Within HSE06, Ba4Ge2N4Br2ICl (P1) is found to have a ΔE_f of -1.17 eV/atom.
Within rSCAN, a sheet of WMoS4 (remark: doubtful: it includes the strain energy of another functional's geometry) is found to have a ΔE_f of -0.98 eV/atom.
Within MACE-MPA-0 (machine-learned potential), Al4CuNi2Pt (P4mm) is found to have a ΔE_f of -0.62 eV/atom.
Within TPSS, CN2Nb2V (P-3m1) is found to have a ΔE_f of -0.91 eV/atom.